Computed values

Compound & Symmetry & System & Method & Remark & ΔE$_f$ [eV] \\
\hline
LaCu$_2$Zn$_{10}$ & P$\bar{1}$ & O$_{i}$ (q = 0) center, 26-atom host supercell, chemical potentials taken from the elemental phases & r2SCAN & - & -2.49 \\
IrPd$_3$ & I4/mmm & V$_{Ir}$ (q = 0) center, Ir-rich limit, 32-atom supercell & PBEsol & - & 0.65 \\
Rh$_3$InPbS$_2$ & R$\bar{3}$m & V$_{Pb}$ (q = 0) center, 28-atom host supercell, chemical potentials taken from the elemental phases & MS2 & doubtful: it includes the strain energy of another functional's geometry & 2.90 \\
ZrTi$_2$N$_3$ & I4/mmm & V$_{Zr}$ (q = 0) center, 30-atom host supercell, chemical potentials taken from the elemental phases & r2SCAN & - & 3.08 \\
Na$_2$BeGeAs$_2$ & P3m1 & Ge$_{As}$ (q = 0) center (next to 3 Ge), 54-atom host supercell, chemical potentials taken from the elemental phases & r2SCAN & - & 1.37 \\
MgCdZnO$_3$ & C2/m & Cd$_{Mg}$ (q = 0) center, 36-atom host supercell, chemical potentials taken from the elemental phases & PBEsol & - & 3.35 \\
Hf4InGa & P4/mcc & neutral In-on-Ga antisite, 24-atom cell, from the pure elements & SevenNet-l3i5 (machine-learned potential) & - & 1.37 \\
Sr$_2$Pt$_4$Si$_3$ & C2 & He$_{i}$ (q = 0) center, 36-atom host supercell, chemical potentials taken from the elemental phases & PET-MAD-S 1.6 (machine-learned potential) & doubtful: the cell, or its vacuum, may be too small for this result & 1.44 \\
ordered Ta$_{0.5}$Nb$_{0.5}$WSe$_4$ & P3m1 & V$_{W}$ (q = 0) center (site 1 of 2), 36-atom host supercell, chemical potentials taken from the elemental phases & PET-OMAD-S (machine-learned potential) & doubtful: it includes the strain energy of another functional's geometry & 4.40 \\
Mg$_6$ZnGa & Amm2 & V$_{Zn}$ (q = 0) center, 32-atom host supercell, chemical potentials taken from the elemental phases & PBEsol & - & 0.82 \\
Ba$_4$Ag$_2$Ga & R$\bar{3}$m & V$_{Ba}$ (q = 0) center (5-fold site), 28-atom host supercell, chemical potentials taken from the elemental phases & rev-vdW-DF2 & doubtful: it includes the strain energy of another functional's geometry & 1.39 \\
HgB2SnO6 & R-3 & neutral B-on-Hg antisite, 40-atom cell, from the pure elements & MACE-MPA-0 (machine-learned potential) & - & -1.25 \\